DFT results

Q: What does r2SCAN give for a Na(Zn)-V(O) pair in zincite (ZnO) (charge -1, Cs symmetry)?
A: The mean separation of the defect's sodium atom from 3 neighbouring oxygen atoms is 2.169 Å and the total spin magnetic moment is 0 μ_B.